Simulation summary

According to DFT (PBE), CaCu₂Sb₂ in No. 164 has an energy of formation of -0.28 eV per atom. According to r2SCAN meta-GGA, antiperovskite Ti₃InC has an energy of formation of -0.67 eV per atom. At the DFT (PBEsol) level, TaRhCo₂ in No. 123 shows an energy of formation of -0.37 eV per atom. According to DFT-LDA, AuGaO2 in R-3m (remark: doubtful: it includes the strain energy of another functional's geometry) has an energy of formation of -1.44 eV per atom. At the DFT (PBEsol) level, BN in No. 216 shows an energy of formation of -1.39 eV per atom. Experiment gives it a formation enthalpy of -266.1 kJ/mol (cubic (c-BN), 298 K). According to MACE-MPA-0 (machine-learned potential), TiZr₃N₄ in No. 139 has an energy of formation of -1.70 eV per atom. At the PET-OMAD-S (machine-learned potential) level, Ru₃Ag in No. 123 shows an energy of formation of 0.37 eV per atom. At the PET-OMAD-S (machine-learned potential) level, InBNAs in No. 160 shows an energy of formation of -0.13 eV per atom. According to DFT (PBEsol), YScGaN₃ in No. 156 has an energy of formation of -1.30 eV per atom. At the PET-OMAD-S (machine-learned potential) level, Mo₂RuCu in No. 99 shows an energy of formation of 0.22 eV per atom. At the PET-OMat-S (machine-learned potential) level, Ti₂ScN in No. 194 shows an energy of formation of -0.91 eV per atom. At the r2SCAN meta-GGA level, TaNbC₂ in No. 123 shows an energy of formation of -0.72 eV per atom. At the DFT (PBE) level, PdS in P42/mmc (remark: doubtful: it includes the strain energy of another functional's geometry) shows an energy of formation of -0.36 eV per atom. As measured, PdS (P42/m) has a formation enthalpy of -75 kJ/mol. According to MACE-MPA-0 (machine-learned potential), MoRu₃ in No. 187 has an energy of formation of 0.04 eV per atom. According to DFT (PBE), SnSiO4 in I41md has an energy of formation of -1.94 eV per atom. According to PET-OMAD-S (machine-learned potential), Cu3SbTe4 in P-43m has an energy of formation of 0.05 eV per atom. According to DFT (PBEsol), CdSe in No. 194 has an energy of formation of -0.44 eV per atom. Experimentally, CdSe (P63mc) has a formation enthalpy of -144.8 kJ/mol. At the DFT (PBEsol) level, HgZn₂Se₂Te in No. 156 shows an energy of formation of -0.41 eV per atom. According to DFT (PBEsol), AuCuSn₂ in No. 164 has an energy of formation of -0.15 eV per atom. According to r2SCAN meta-GGA, Hf₂Au in No. 139 has an energy of formation of -0.46 eV per atom. At the DFT (PBEsol) level, Na7LiSe4 in P-43m shows an energy of formation of -1.05 eV per atom. At the r2SCAN meta-GGA level, HfSiC2 in P3m1 (remark: doubtful) shows an energy of formation of -0.21 eV per atom. At the DFT (PBEsol) level, HfNbN2 in P-6m2 shows an energy of formation of -1.55 eV per atom. At the PET-OMAD-S (machine-learned potential) level, Nb₃W in No. 225 shows an energy of formation of -0.01 eV per atom. At the r2SCAN meta-GGA level, MoAlN₂ in No. 156 shows an energy of formation of -0.75 eV per atom. At the vdW-DF-cx level, HfSnC2 in P-4m2 shows an energy of formation of 0.32 eV per atom. According to SCAN, ZrTiGe in No. 160 (remark: doubtful: it includes the strain energy of another functional's geometry) has an energy of formation of -0.30 eV per atom. At the r2SCAN meta-GGA level, TaRuCo₂ in No. 123 (remark: doubtful: it includes the strain energy of another functional's geometry) shows an energy of formation of -0.10 eV per atom. At the DFT (PBEsol) level, Li₂MgAg₃ in No. 164 shows an energy of formation of -0.21 eV per atom. According to r2SCAN meta-GGA, AuSn₃ in No. 221 has an energy of formation of 0.18 eV per atom. According to r2SCAN meta-GGA, NbSiC₂ in No. 115 has an energy of formation of 0.15 eV per atom. At the r2SCAN meta-GGA level, CsAu₃Te₂ in No. 164 shows an energy of formation of -0.46 eV per atom.